Q: What does BEEF-vdW on rev-vdW-DF2 geometries give for an ordered monolayer of the phosphonic acid C8H19O3P (R-PO(OH)2 → RPO3H* + H*, R = octyl, H* on a surface anion) on bare rutile GeO2(110) (3.74 molecules per nm², 2 per cell) (remark: this kind of calculation missed its lab check; sensitive to the slab's thickness; such changes were mostly too negative; a proton has passed between the heads, so the equation gives their average form)?
A: The change in work function on coating (the step in the vacuum level, with no band bending) is -2.28 eV.